Computed values

crystal & symmetry & system & method & remark & result \\
\hline
vacancy-ordered double perovskite Cs2TeCl6 & Fm-3m & (110) surface, ending in half a plane of Cl over Cs2TeCl2, from the bulk band edges & r2SCAN+rVV10 & - & ionization potential 6.65 eV \\
4H-carborundum & - & germanium interstitial migration, doubly positive & DFT-HSE06 & - & barrier to migration along the (0 0 1) plane 2.13 eV \\
Ag2CdSnSe4 & I-42m & (103) surface, ending in Se over Sn, from the bulk band edges & DFT-HSE06 & - & electron affinity (EA) 5.14 eV \\
cubic trimagnesium diphosphide & - & Va_Mg center, in the growth that favours it most & r2SCAN with HSE06 band edges & further charges may be stable & formation energy ΔE_f with the Fermi level at the center of the bandgap 2.46 eV \\
PrIrIn5 (100) surface & P4/mmm & terminated by a half layer of In, with PrIrIn2 beneath & DFT-r2SCAN & - & surface formation energy 1.01 J/m^2 \\
Ag3Sn2Ge3P6 (110) surface & I-43m & terminated by a half layer of Ag, with Ge2P3 beneath and, on the other side, terminated by a half layer of Ag, with Ag2Sn2P2 beneath & DFT-r2SCAN & - & averaged surface energy E_surf 0.82 J/m^2; isotropic part of the mean tensile surface stress 0.9 N/m \\
CaTi2O4 & Cmcm & (100) surface, ending in CaTi2O4 over CaTi2O4 & r2SCAN+U & - & on-site magnetic moment μ of the outermost Ti atoms 0.54 μ_B \\
scheelite lutetium vanadate & - & Si_V center & DFT-HSE06 & - & donor level (+/0) above E_v 0.85 eV; donor level (+/0) below E_c 3.32 eV; acceptor level (0/-) above E_v 0.87 eV; acceptor level (0/-) below E_c 3.30 eV \\